Computed values

Formula, Space group, Case, Theory, Remark, Result
Ni2Si, Pnma, "isolated [010] wire in vacuum, 0.81 nm in diameter,, 18 atoms per repeat, as Ni12Si6", r2SCAN, this method missed its lab check on elements' work functions; partly reconstructed from the ideal cut, work function 4.58 eV
the reaction N2H4* → NH2NH* + H* on Ru(0001) precovered with 3.1 Me-amd per nm², -, "1.59 nm² cell, Me-amd: N,N'-dimethylacetamidinate", rev-vdW-DF2, this method missed its lab check on clean surfaces' barriers, energy barrier for the surface reaction from the adsorbed initial state 0.77 eV; reverse activation energy relative to the separately adsorbed products 1.62 eV
clean silicon (111)-2×2 with adatoms, -, "band of the Si-Si stretch of SiH2 bonded to two Si (mixed with the Si-Si stretch of SiH3 bonded to Si; one mode per cell) at the reacting site after the step Si2H6(g) → Si2H5* + H* (at an adatom and the nearest rest atom (bare Si and bare Si)), 1.5 nm² cell", rev-vdW-DF2, not checked against measurements; the product may have lower forms, absolute IR intensity A per cell (E-field perpendicular to the surface) 0.1 km/mol
hydroxyl-terminated α-Al2O3(0001) (15.3 μ-OH/nm²), -, "band of the bend of OH bonded to two Al (the 2nd highest in wavenumber of 3 such; 2 modes per cell) at the reacting site before the step O-H* + SiPh(OMe)3 → O-SiPh(OMe)2* + MeOH, 1.4 nm² cell", PBEsol, "such values missed their lab check in r2SCAN+rVV10; less sure, as it couples to atoms that were held", intensity-weighted mean harmonic frequency 779 cm^-1
a-InGaO (In:Ga = 2:1), -, "H atom (of a hydroxyl; nearest O at 0.971 and 2.20 Å; its O has In at 2.23 Å (which has 6 O), In at 2.26 Å (5 O)) at interstitial H (charge +1; as a hydroxyl; nearest metals In at 2.6 Å, In at 2.6 Å, In at 2.8 Å, Ga at 2.8 Å and Ga at 3.0 Å)", HSE06 on r²SCAN geometries, "such values missed their lab check, which had only other elements; a learned potential made the glass", ²H C_Q 0.286 MHz; asymmetry parameter η of the electric field gradient tensor 0.08
Al at the Σ19 (331) symmetric tilt grain boundary about [1-10] in fcc Cu, -, "substituting for Cu, 3.59 solute atoms per nm²", r2SCAN, -, "shortest Al–Al interatomic distance 2.53 Å; minimum Al-Cu distance 2.58 Å; segregation-induced normal expansion of the grain boundary, relative to the undecorated boundary 0.05 Å"
clean (111) surface of rhodium, -, "C atom (in C4H10NSi; bonded to 2 H, N and C; one of 2 alike) of reacted SiH3(NEt2) (split into C4H10NSi (on Rh) and 3 × H (on Rh)), coverage 1.01 per nm²", r²SCAN on r²SCAN+rVV10 geometries, other products may be lower, initial-state Bader charge of C (no core hole) 0.38 e; range of initial-state C 1s core-level shifts among like atoms (max − min) 0.11 eV
low-density non-crystalline InGaZnO4 (mass density 4.75 g/cm³), -, "O atom (bonded to 3 In; 3.02 Å from the defect) at an O vacancy holding two H (charge 0; as two H on metals; the missing O was bonded to 2 In, 1 Ga and 1 Zn; nearest metals In at 2.0 Å, Ga at 2.3 Å, Zn at 2.6 Å, In at 2.6 Å and Zn at 3.5 Å)", LAK on r²SCAN geometries, such values missed their lab check; a learned potential made the glass; includes a lasting rearrangement of the glass, nuclear quadrupole coupling constant C_Q of ¹⁷O 4.86 MHz
adsorbed Co4 cluster on otherwise adsorbate-free wurtzite ZnO(10-10), -, "lowest form found, unreacted with the surface", PBEsol, the same calculation in r2SCAN+rVV10 missed its lab check; rests on an intact structure that is metastable against reacting with the surface; the flat form isn't level, "energy released per atom when isolated adatoms aggregate into the cluster (positive if exothermic) 0.79 eV; energy to remove one atom from the cluster as an isolated adatom 1.04 eV; excess energy per atom relative to the bulk metal 2.00 eV; cohesive energy per atom of the adsorbed cluster, including its bonding to the surface, vs. free atoms (positive = bound) 3.82 eV; ΔE of fission into supported clusters of size 2 and 2 1.52 eV"
SiGe (F-43m) with V on 1.56% of the Si sites (3.7×10²⁰ cm⁻³), -, "ordered alloy, periodic array of neutral dopants, at the undoped r2SCAN lattice, no spin-orbit coupling", LAK on r²SCAN geometries, not checked against measurements, distance of the Fermi level below the top of the valence band when as many holes are added to the undoped host's rigid bands 0.187 eV; rigid-band density of states at the Fermi level of the undoped host at the same hole concentration 3.1e+21 per eV per cm³
the reactant complex of the gas-phase oxidative addition Pt(CH3)2(CO) + H2O → PtH(CH3)2(OH)(CO), -, singlet, ωB97M-V//ωB97X-D3(BJ), not checked against measurements, H − H(separated reactants) at 298 K -64.0 kJ mol⁻¹
HfH2(CH3O)2 + SiH4 → HfH3(CH3O) + SiH3OCH3 (gas-phase ligand exchange), -, -, PBE0-D3(BJ)//ωB97X-D3(BJ), not checked against measurements, enthalpy of reaction at 298 K 123.7 kJ mol⁻¹
trigonal YOF, -, potassium interstitial defect, r2SCAN, "this charge state isn't settled; may be far off, from a poor partition", Bader charge of the K atom in charge state +1 0.77 e; Bader charge of the K atom in charge state -2 0.75 e; Bader charge of the K atom in charge state -3 0.74 e
Mg on Ir's site in amorphous Ir45Ta55, -, mean over sites, RPBE on r²SCAN geometries, not checked against measurements; a learned potential made the glass; only 2 sites gave a value; sites were chosen for an easy hop of the host's atom, "vacancy binding energy, E_b, with a neighbouring Ir vacancy (positive if attractive) -0.27 eV"
"aqueous conversion of [Fe(CN)2(H2O)4]⁺ (octahedral, doublet, ligand bound by 2 C) to [Fe(CN)(HCN)(OH)(H2O)3]⁺ (octahedral, sextet, ligand bound by 1 C and 1 N, protonated at C)", -, "balanced by liquid water; ligand, in any protonation state: cyanide", ωB97M-V/SMD//B3LYP-D4 with 12 explicit outer waters and a learned potential's vibrations, not checked against measurements; unsure by about 10 kJ/mol, standard free energy change ΔG° at 25 °C 24.0 kJ mol⁻¹
Nb4N3, I4/mmm, "one B atom captured by the N monovacancy, the lowest of the inequivalent N sites, B next to 6 Nb, including the vacancy's formation, B taken from α-rhombohedral B, removed N referred to the pure element", RPBE on rescaled r²SCAN geometries, not checked against measurements; a site further from the vacancy may bind it more, solution energy without ZPE correction 1.00 eV
S-decorated O vacancy near the interface of amorphous HfO2 on amorphous In2O3, -, 0.0 Å into the amorphous HfO2 from interface 1, HSE06, one site in one model; the defect moves or rebonds away from this site; its depth differs with its charge, "net spin magnetic moment in charge state +6 0.00 μ_B; d(S–O), shortest bond of the S atom, q = +6 1.488 Å; net atomic charge on the S atom from IAO population analysis, charge state +6 1.87 e"
Mo–N bond scission by H3PO4(aq) in the MoO2(OH)-NHMoO2OH cluster model of an oxidized Mo nitride surface, -, "3 further explicit waters, etchant at 1 mol/L, a path on which the metal first binds the new group", ωB97M-V/SMD//B3LYP-D4, "this method missed its lab check; no saddle was found, so a constrained structure stands in for it; includes the metal's uptake of water; the metal may hold too few waters; forms with a further bridge, which can be much lower, were left out", free energy at 25 °C of the third activated complex (cleavage of the Mo-N bond) with the separated reactants taken as zero -20.6 kJ mol⁻¹
bixbyite Y2O3, -, "substitutional zirconium on the yttrium site, charge 0, spin 1/2, on the Y site with 6 O at a mean 2.28 Å, about C3 symmetry, nucleus: O with 4 Y at 2.25 to 2.32 Å, 5.75 Å from the atom with the most spin, mean of 3 alike", HSE06, -, ¹⁷O HFC principal value A_ii (lowest in magnitude) -1.93 MHz; ¹⁷O A-tensor eigenvalue of intermediate magnitude -1.98 MHz; largest-magnitude principal value of the ¹⁷O hyperfine tensor -2.70 MHz; core-polarization contribution to the ¹⁷O isotropic hyperfine coupling constant 0.11 MHz
ordered In0.5Al0.5P, P-4m2, substitutional chromium on the aluminum site, DD-RSH-CAM, this method missed its lab check on levels, emission linewidth at room temperature for electron capture by the 0 charge state 0.30 eV
a-GaZnO (Ga:Zn = 5:1), -, "Zn atom (bonded to 4 O; 3.23 Å from the defect) at interstitial H (charge -1; as H on metal; nearest metals Ga at 1.6 Å, Zn at 2.0 Å, Ga at 3.1 Å, Zn at 3.1 Å and Zn at 3.2 Å)", HSE06 on r²SCAN geometries, such values missed their lab check; a learned potential made the glass; usually not the lowest form at this charge; includes a lasting rearrangement of the glass, ⁶⁷Zn quadrupole coupling constant (C_Q) -14.8 MHz
Bi3SbTe6, R-3m, "fluorine interstitial defect, an ordered alloy, with the pure elements as reservoirs", rev-vdW-DF2 with HSE06 band edges, a lower state may be missing; not checked against measurements, defect formation energy E^f for a mid-gap Fermi level -2.32 eV; preferred defect charge q with the electron chemical potential at mid-gap -1 e
A-type La2O3, -, "substitutional iron on the lanthanum site, charge +3, spin 2, about C1 symmetry, nucleus: La with 7 O at 2.31 to 2.71 Å, 6.01 Å from the atom with the most spin", HSE06, "hardly checked against measurements for such a metal; this charge is never the stable one; a lower, rearranged state exists; the isotropic part lacks core polarization", smallest-magnitude principal value of the HFC tensor A(¹³⁹La) -6.42 MHz; intermediate-magnitude principal value of the ¹³⁹La hyperfine tensor -6.45 MHz; eigenvalue of the ¹³⁹La hyperfine interaction tensor with the largest absolute value 18.8 MHz
ZrC, Fm-3m, "vacancy-mediated tungsten diffusion, on Zr's site, paired with a vacancy of Zr, rich limits set by the pure elements or spontaneous vacancies, ignoring other compounds", PBEsol on r²SCAN geometries, the same calculation in r2SCAN missed its lab check; a lower path may be missing; diffusion in real samples may be far faster, "activation energy of diffusion with equilibrium vacancies, Zr-rich 12.87 eV; activation energy of diffusion with equilibrium vacancies, C-rich 11.90 eV"
a-InGaO (In:Ga = 1:2), -, "O atom (bonded to 2 In and 1 Ga; 3.34 Å from the defect) at an O vacancy (charge 0; the missing O was bonded to 3 Ga; nearest metals Ga at 1.5 Å, Ga at 1.6 Å, Ga at 2.6 Å, In at 3.1 Å and Ga at 3.4 Å)", HSE06 on r²SCAN geometries, such values missed their lab check; a learned potential made the glass, nuclear quadrupole coupling constant C_Q of ¹⁷O 5.21 MHz
zinc-blende GaAs, F-43m, "O on As's site next to Te on As's site, charge +1, spin 1/2, about C1 symmetry, nucleus: O with 3 Ga at 1.97 to 2.02 Å, part of the defect, 3.04 Å from the atom with the most spin", PBEsol on HSE06 geometries, this charge is never the stable one, ¹⁷O A_iso -156 MHz; ¹⁷O dipolar hyperfine coupling T (A∥ = a_iso + 2T) -4.83 MHz; e²qQ/h for ¹⁷O 6.30 MHz; Voronoi atomic spin population ρ 0.083 electrons
RuH2(PF3)4/SiH3Cl thermal ALD process for RuSi on Ru/Si-terminated RuSi(110) (CsCl structure), -, "doses: 10 Pa for 2 s then 100 Pa for 10 s, with 5 s purges", a mean-field microkinetic model on optB88-vdW//rev-vdW-DF2 (worse than guessing on published processes), "this model missed its lab check; growth from the precursor alone may be false; saturation is unsure, as dense layers rebuild the surface; unlimited, CVD-like growth from an endless supply of gas, off the film's composition; the precursor alone deposits more if its residues can form a compound; not yet steady", net Ru deposition per ALD cycle at 300 °C 0.57 atoms/nm²; net Si deposition per ALD cycle at 300 °C 0.85 atoms/nm²
LiF(100), -, "ligand transfer F* + HfCl4 → Cl* + HfFCl3, which hands Cl to a top Li atom (originally bonded to 5 F), 1.18 nm² cell", r²SCAN+rVV10, this method missed its lab check on barriers; no saddle was found, intrinsic activation energy (relative to the adsorbed reactant) 1.10 eV
one NH3 molecule on free-standing monolayer h-BN with a 13-atom hole (the three rings about one B) whose 9 rim atoms each carry one H, -, at the transition state for passing through, HSE06-D3(BJ) on r²SCAN+rVV10 geometries, -, calculated Γ–Γ electronic gap with 92 membrane atoms per supercell 5.38 eV
free-standing (111) slab of monoclinic (P21/c) HfO2 with 6 cation layers, -, "bare, doped with 2 N for O and 1 O vacancy per 49 Å² cell, dopants in the second cation layer", one-shot HSE06 on r²SCAN+rVV10 orbitals and geometries, the same calculation in r2SCAN+rVV10 missed its lab check; includes a lasting rearrangement of the host; includes a move of the O vacancy to the surface, E_seg relative to the film center (negative favors segregation) -0.373 eV per N
amorphous In-Ga-Zn oxide (In:Ga:Zn = 3:1:1), -, "O atom (neighbours Zn at 1.85 Å (which has 4 O), Zn at 1.95 Å (4 O), In at 2.15 Å (5 O); 2.55 Å from the defect) at interstitial H (charge -1; as H on metal; nearest metals Zn at 1.6 Å, In at 1.9 Å, In at 2.3 Å, Zn at 3.0 Å and Zn at 3.5 Å)", LAK on r²SCAN geometries, such values missed their lab check; a learned potential made the glass; usually not the lowest form at this charge, nuclear quadrupole coupling constant C_Q of ¹⁷O 4.31 MHz; asymmetry parameter η of the electric field gradient tensor 0.35
gas-phase reaction La(OtBu)3 + NH3 → La(NH2)(OtBu)2 + tBuOH, -, -, transition-state theory on ωB97M-V//PBE0-D3(BJ), not checked against measurements; the saddle lies below the separated products; the reactants first form a complex; the barrier from the reactants' complex may be much higher, "log10(k′/s⁻¹), with k′ the pseudo-first-order rate constant at 100 Pa co-reactant and 200 °C -0.7; log10(k′/s⁻¹), with k′ the pseudo-first-order rate constant at 100 Pa co-reactant and 300 °C 1.1; log10(k′/s⁻¹), with k′ the pseudo-first-order rate constant at 100 Pa co-reactant and 400 °C 2.4"